According to HSE06, technetium replacing hafnium in monoclinic HfO2 in P2_1/c (charge +2, spin 1/2, about C1 symmetry, nucleus: Hf with 7 O at 2.04 to 2.25 Å, 3.42 Å from the atom with the most spin) (remark: hardly checked against measurements for such a metal; the isotropic part lacks core polarization) has a principal ¹⁷⁷Hf hyperfine value (smallest in size) of 17.8 MHz, a principal ¹⁷⁷Hf hyperfine value (middle in size) of 18.2 MHz and a principal ¹⁷⁷Hf hyperfine value (largest in size) of 23.0 MHz.